compound & space group & theory & result \\
\hline
C$_3$H$_6$O$_2$ & Pnma & r2SCAN+rVV10 & nearest neighbours (H–O) 0.98 Å; nearest neighbours (C–H) 1.09 Å; nearest neighbours (C–O) 1.22 Å \\
Ca$_2$MgZn$_2$ & Cmmm & DFT-r2SCAN & nearest neighbours (Zn–Zn) 2.59 Å; nearest neighbours (Mg–Zn) 2.97 Å; nearest neighbours (Ca–Zn) 3.12 Å \\
Y$_3$RhC$_4$ & Immm & DFT-r2SCAN & nearest neighbours (C–C) 1.44 Å; nearest neighbours (Rh–C) 2.28 Å; nearest neighbours (Y–C) 2.55 Å \\
BaPdPt$_2$Ga$_4$ & R$\bar{3}$m & DFT-r2SCAN & nearest neighbours (Pt–Ga) 2.60 Å; nearest neighbours (Pd–Ga) 2.64 Å; nearest neighbours (Ba–Ga) 3.34 Å \\
La$_2$MgPd$_3$Al$_4$ & P$\bar{4}$m2 & DFT-r2SCAN & nearest neighbours (Pd–Al) 2.52 Å; nearest neighbours (Mg–Al) 2.70 Å; nearest neighbours (La–Al) 3.31 Å \\
CuAsSe & Pnma & DFT-r2SCAN & nearest neighbours (Cu–As) 2.35 Å; nearest neighbours (Cu–Se) 2.39 Å \\
CsAuPuS$_3$ & Cmcm & r2SCAN+rVV10 & nearest neighbours (Au–S) 2.40 Å; nearest neighbours (Pu–S) 2.71 Å; nearest neighbours (Cs–S) 3.50 Å \\
La3Zn2Ga & Cmmm & DFT-r2SCAN & nearest neighbours (La–Ga) 3.23 Å; nearest neighbours (La–Zn) 3.23 Å \\